{"compound": "LiY2CuTe4", "space_group": "P3m1, #156", "method": "r²SCAN+rVV10", "density [g/cc]": 5.37, "energy above the convex hull of competing phases [meV per atom]": 28, "E_coh [eV per atom]": 4.33}
{"compound": "CsDyZnSe3", "space_group": "Cmcm, #63", "method": "r²SCAN", "density [g/cc]": 5.43, "energy above the convex hull of competing phases [meV per atom]": -32, "expt.": "density 5.59 g/cm³ (orthorhombic, 153 K, X-ray density from lattice parameters)"}
{"compound": "γ-Li3PS4", "method": "r²SCAN+rVV10", "density [g/cc]": 1.93, "energy above the convex hull of competing phases [meV per atom]": -16, "E_coh [eV per atom]": 3.67}
{"compound": "BeInAlTe4", "space_group": "I-4, #82", "method": "r²SCAN", "density [g/cc]": 5.09, "energy above the convex hull of competing phases [meV per atom]": 9, "E_coh [eV per atom]": 3.18}
{"compound": "YPtIn", "space_group": "P-62m, #189", "method": "r²SCAN", "density [g/cc]": 10.18, "energy above the convex hull of competing phases [meV per atom]": -73, "E_coh [eV per atom]": 5.19, "DOS at the Fermi level [per eV per atom]": 0.82}
{"compound": "GaSe", "space_group": "P6_3mc, #186", "method": "PBE", "density [g/cc]": 4.30, "energy above the convex hull of competing phases [meV per atom]": -92, "E_coh [eV per atom]": 3.22, "expt.": "GaSe (hexagonal, layered): density 5.03 g/cm³"}
{"compound": "As4Te3", "space_group": "R-3m, #166", "method": "r²SCAN+rVV10", "density [g/cc]": 6.10, "energy above the convex hull of competing phases [meV per atom]": 57, "E_coh [eV per atom]": 2.77, "DOS at the Fermi level [per eV per atom]": 0.10}
{"compound": "LiSr3LaFeO8", "space_group": "Amm2, #38", "method": "r²SCAN+U", "density [g/cc]": 5.37, "energy above the convex hull of competing phases [meV per atom]": 31, "DOS at the Fermi level [per eV per atom]": 0.14}